Calculated properties

crystal & space group & theory & result \\
\hline
Bi5CuS8 & C2 & DFT-r2SCAN & elastic stiffness constant C$_{11}$ 73.5 GPa; elastic stiffness constant C$_{12}$ 36.2 GPa; elastic stiffness constant C$_{13}$ 33.5 GPa; elastic stiffness constant C$_{22}$ 85.0 GPa; elastic stiffness constant C$_{23}$ 21.6 GPa; elastic stiffness constant C$_{33}$ 65.3 GPa \\
LiAc$_3$Ru$_2$O$_9$ & #164 & DFT-HSE06 & calculated smallest valence-to-conduction band separation at the same k-point 1.06 eV \\